Simulation summary

* clean c-TaN(100) with a distorted structure, Si atom (bonded to O and 3 C) of intact adsorbed SiMe3(OMe), areal coverage of 0.65 per square nanometer: r²SCAN ΔSCF on r²SCAN+rVV10 geometries (remark: not checked against measurements; the thin slab distorts; the surface is metastable, as it has a lower form; the slab is probably too thin, so it may be 0.4 eV off; at best metastable, as a reacted form is lower) initial-state part of the Si 2p3/2 shift (relative to Si bonded to O and 3 C in gaseous SiMe3(OMe), after adding the adsorbate-free surface's work function) 1.62 eV